compound & space group & method & result & expt. \\
\hline
C14H15N5O4 & P-1 & r²SCAN+rVV10 shifted to the HSE06 gap & n (λ = 589 nm, E at 36° to a) 1.65; refractive index at 589 nm nearly normal to the ac plane 1.82; refractive index at 589 nm at 38° to the c axis 2.30 & - \\
CsLiCeTe3 & P21/m & r²SCAN shifted to the HSE06 gap + spin-orbit coupling & index of refraction at 589 nm approximately perpendicular to the bc-plane 2.70; refractive index at 589 nm at 8° to the c axis 2.87; index of refraction along b at a wavelength of 589 nm 3.06 & - \\
AgPd(BF4)F2 & P1 & r²SCAN shifted to the HSE06 gap & n (λ = 589 nm, E at 26° to a) 1.61; refractive index at 589 nm at 42° to the c axis 1.69; n (λ = 589 nm, E at 46° to b) 1.91 & - \\
AgNi3(HPO4)2(PO4) & C2/c & r²SCAN+U shifted to the HSE06 gap & refractive index at 589 nm approximately along c* 1.75; n (λ = 589 nm, E at 6° to a) 1.77; index of refraction along b at a wavelength of 589 nm 1.79 & - \\
C8H14N6S2Zn & P-1 & r²SCAN+rVV10 shifted to the HSE06 gap & refractive index at 589 nm at 47° to the c axis 1.67; n (λ = 589 nm, E at 46° to b) 2.08; n (λ = 589 nm, E at 40° to a) 2.69 & - \\
Mn2VO4 & Cm & r²SCAN+U shifted to the HSE06 gap & refractive index at 589 nm approximately along c* 1.96; n (λ = 589 nm, E at 8° to a) 2.31; index of refraction along b at a wavelength of 589 nm 2.53 & - \\
Na6Mn3Br14 & P3 & r²SCAN+U+rVV10 shifted to the HSE06 gap & ordinary-ray index of refraction at a wavelength of 589 nm 1.83; c-axis refractive index at 589 nm 1.95 & - \\
Bi4V2O11 & P1 & r²SCAN shifted to the HSE06 gap + spin-orbit coupling & refractive index at 589 nm at 20° to the c axis 2.22; refractive index at 589 nm nearly normal to the ac plane 2.24; n (λ = 589 nm, E at 34° to a) 2.32 & - \\
FeGaF5 & Immm & r²SCAN+U shifted to the HSE06 gap & real part of the refractive index for E ∥ a at 589 nm 1.48; index of refraction along b at a wavelength of 589 nm 1.49; c-axis refractive index at 589 nm 1.49 & - \\
barium tungstate-II & - & r²SCAN shifted to the HSE06 gap & c-axis refractive index at 589 nm 2.05; refractive index n at 589 nm for polarisation normal to (100) 2.08; index of refraction along b at a wavelength of 589 nm 2.12 & BaWO4 (tetragonal, I41/a): refractive index = 1.8405 (single crystal, at 589 nm, along c, 298 K), refractive index = 1.8426 (single crystal, at 589 nm, in the basal plane, 298 K) \\
YAgZrS4 & Imma & r²SCAN shifted to the HSE06 gap & real part of the refractive index for E ∥ a at 589 nm 2.98; index of refraction along b at a wavelength of 589 nm 2.97; c-axis refractive index at 589 nm 3.00 & - \\
C17H18O3S & P-1 & r²SCAN+rVV10 shifted to the HSE06 gap & n (λ = 589 nm, E at 49° to a) 1.70; n (λ = 589 nm, E at 22° to b) 1.78; refractive index at 589 nm at 31° to the c axis 1.92 & - \\
RbYbCl3 & P63/mmc & r²SCAN+rVV10 shifted to the HSE06 gap & ordinary-ray index of refraction at a wavelength of 589 nm 1.69; c-axis refractive index at 589 nm 1.96 & - \\
In2ZrCl5F & I4mm & r²SCAN+rVV10 shifted to the HSE06 gap & ordinary-ray index of refraction at a wavelength of 589 nm 2.11; c-axis refractive index at 589 nm 2.10 & - \\
Na2BaSnTe4 & I-42m & r²SCAN+rVV10 shifted to the HSE06 gap & ordinary-ray index of refraction at a wavelength of 589 nm 3.23; c-axis refractive index at 589 nm 3.09 & - \\
BaFe2(P2O7)2 & C2/c & r²SCAN+U shifted to the HSE06 gap & n (λ = 589 nm, E at 47° to a) 1.76; index of refraction along b at a wavelength of 589 nm 1.77; refractive index at 589 nm at 34° to the c axis 1.79 & - \\